Simulation summary

carbon diselenide (CSe₂) [Cmce, No. 64] by optB88-vdW (remark: doubtful: it relaxed to a cell whose proportions differ from the given one's by over 8%) -> formation energy 0.71 eV/atom
S2 Se2 W1 Zr1 [P3m1, No. 156] by LAK (remark: doubtful: it includes the strain energy of another functional's geometry) -> formation energy -0.96 eV/atom
Nb1 O4 Rb3 [I4̄2m, No. 121] by PBEsol -> formation energy -2.19 eV/atom
Al2 Ge1 Sn1 Sr3 [Imm2, No. 44] by r²SCAN -> formation energy -0.60 eV/atom
In2 Pb1 Rb2 Sn1 [P4mm, No. 99] by MACE-MPA-0 (machine-learned potential) -> formation energy -0.21 eV/atom
Mn1 Ni2 [P2₁/m, No. 11] by r²SCAN (remark: doubtful: the cell isn't fully relaxed) -> formation energy -0.11 eV/atom
Ni1 O4 Sr3 [Pm3̄m, No. 221] by PBEsol (remark: not the ground state) -> formation energy -2.00 eV/atom
ordered FeSn₀.₈Si₀.₂ [P4/mmm, No. 123] by PBEsol -> formation energy 0.11 eV/atom